First-principles data

Within r2SCAN, manganese on the copper sublattice at the γ_us configuration for (110) slip by 1/2[1-10] in copper (Cu) [No. 225] is found to have a magnetic moment of Mn at the site nearest the fault plane of 3.94 μ_B and a magnetic moment of Mn far from the fault of 3.86 μ_B.
an additional F atom in a-MoN (mean over cells, at the highest saddle of the easiest endless path) was studied in r2SCAN (remark: a learned potential made the glass), where its distance from F to the nearest host atom equals 2.08 Å and its coordination number of F equals 6.